{"compound": "NbNi5", "space_group": "#216", "system": "at 3 GPa", "method": "DFT-PBEsol", "density of states within about 0.2 eV of the Fermi level [states/eV per atom]": 0.744}
{"compound": "Rb2HgF6", "space_group": "Fm-3m", "system": "-1.6% uniaxial strain along [001]", "method": "MS1", "remark": "doubtful: the average over energy may be far from the value at the Fermi level itself, and can even change the other way", "density of states within about 0.2 eV of the Fermi level [states/eV per atom]": 0.947}
{"compound": "CsHg", "space_group": "#221", "method": "optB88-vdW", "density of states within about 0.2 eV of the Fermi level [states/eV per atom]": 1.222, "mean Fermi velocity [10⁵ m/s]": 4.555}
{"compound": "RbLiIrCl6", "space_group": "#149", "system": "lattice fixed to that of CsLiIrCl6", "method": "MVS", "density of states within about 0.2 eV of the Fermi level [states/eV per atom]": 0.667, "spin polarisation near the Fermi level [%]": -98.36, "largest spin moment on one atom [μB]": 0.564}
{"compound": "SnCdSeTe", "space_group": "#160", "method": "DFT (r2SCAN)", "density of states within about 0.2 eV of the Fermi level [states/eV per atom]": 0.087}
{"compound": "Ti2Cu3Ga", "space_group": "#65", "method": "DFT (r2SCAN)", "density of states within about 0.2 eV of the Fermi level [states/eV per atom]": 0.656, "spin polarisation near the Fermi level [%]": 6.70, "largest spin moment on one atom [μB]": 0.928}
{"compound": "In2ZnN", "space_group": "#63", "method": "BEEF-vdW", "density of states within about 0.2 eV of the Fermi level [states/eV per atom]": 0.220}
{"compound": "Fe3Au2", "space_group": "P4/mmm", "system": "on the lattice of Fe3Ni2", "method": "hybrid DFT (HSE06)", "remark": "doubtful: it relaxed to a cell whose proportions differ from the given one's by over 8%", "density of states within about 0.2 eV of the Fermi level [states/eV per atom]": 0.364, "spin polarisation near the Fermi level [%]": -54.09, "largest spin moment on one atom [μB]": 3.183}
{"compound": "Bi2GeN", "space_group": "P63/mmc", "system": "on the lattice of Sc2GeN", "method": "DFT (r2SCAN)", "density of states within about 0.2 eV of the Fermi level [states/eV per atom]": 0.389}
{"compound": "TiV2Cr", "space_group": "#225", "method": "hybrid DFT (HSE06)", "density of states within about 0.2 eV of the Fermi level [states/eV per atom]": 1.289, "mean Fermi velocity [10⁵ m/s]": 4.159}
{"compound": "V2O", "space_group": "#164", "method": "DFT (r2SCAN)", "density of states within about 0.2 eV of the Fermi level [states/eV per atom]": 0.650, "mean Fermi velocity [10⁵ m/s]": 2.601}
{"compound": "TiHf2TaSi4", "space_group": "#47", "system": "uniaxial strain ε = +0.75% along [100]", "method": "DFT-PBEsol", "density of states within about 0.2 eV of the Fermi level [states/eV per atom]": 0.519, "energy relative to the unstrained cell [meV/atom]": 0.429, "uniaxial stress, positive in tension [GPa]": 1.188}
{"compound": "Ru2CuAl6", "space_group": "#12", "system": "uniaxial ε_[100] = +2.4%, ε⊥ = 0", "method": "DFT-PBEsol", "density of states within about 0.2 eV of the Fermi level [states/eV per atom]": 0.223, "energy relative to the unstrained cell [meV/atom]": 6.376, "uniaxial stress, positive in tension [GPa]": 6.187}
{"compound": "HfNiSi3", "space_group": "#10", "system": "(100) in-plane biaxial strain of +1.6%", "method": "hybrid DFT (HSE06)", "density of states within about 0.2 eV of the Fermi level [states/eV per atom]": 0.158, "energy relative to the unstrained cell [meV/atom]": 8.036, "mean in-plane stress, positive in tension [GPa]": 5.366}
{"compound": "PdNiIn4", "space_group": "#123", "method": "DFT-PBEsol", "density of states within about 0.2 eV of the Fermi level [states/eV per atom]": 0.444}
{"compound": "Fe2P-type Pd2Si", "method": "LAK", "density of states within about 0.2 eV of the Fermi level [states/eV per atom]": 0.202}